{"formula": "barium hexafluorotitanate (11-20) [R-3m]/barium hexafluorostannate (11-20) [R-3] heterointerface", "xc": "r2SCAN+rVV10 with HSE06 band edges", "VBO (BaTiF6 − BaSnF6) [eV]": 0.587, "CBO (BaTiF6 − BaSnF6) [eV]": -0.526}
{"formula": "R-3m CdCl2(0001) on P-3m1 La2O3(0001)", "xc": "r2SCAN+rVV10", "work of separation [J/m^2]": 0.372, "closest atomic contact across the interface [Å]": 3.25, "interfacial dipole [eV]": -0.431}
{"formula": "potassium magnesium fluoride (100) [Pm-3m] on top of scandium fluoride (100) [Pm-3m]", "xc": "r2SCAN+rVV10", "work of separation [J/m^2]": 0.370, "closest atomic contact across the interface [Å]": 1.99, "interfacial dipole [eV]": 0.531}
{"formula": "dirhodium phosphide (100) [Fm-3m] on top of sodium chloride (100) [Fm-3m]", "xc": "r2SCAN+rVV10", "closest atomic contact across the interface [Å]": 2.81, "interfacial dipole [eV]": 2.04}
{"formula": "P42/mnm MgF2(110) on Pnma BaCeO3(010)", "xc": "r2SCAN+rVV10 with HSE06 band edges", "VBO (MgF2 − BaCeO3) [eV]": -3.54, "CBO (MgF2 − BaCeO3) [eV]": 2.19}
{"formula": "Pm-3m HfRu(110) on Cm B4C(010)", "xc": "r2SCAN+rVV10", "remark": "this method failed a lab check: work of separation", "work of separation [J/m^2]": 4.19}
{"formula": "Nb4AlC3 (0001) [P6_3/mmc] on top of aluminum nitride (0001)A [P6_3mc]", "xc": "r2SCAN+rVV10", "closest atomic contact across the interface [Å]": 2.07, "interfacial dipole [eV]": -0.467}
{"formula": "gold (110) [Fm-3m] on top of gadolinium titanate (110) [Fd-3m]", "xc": "r2SCAN+rVV10", "closest atomic contact across the interface [Å]": 2.24, "interfacial dipole [eV]": 1.09}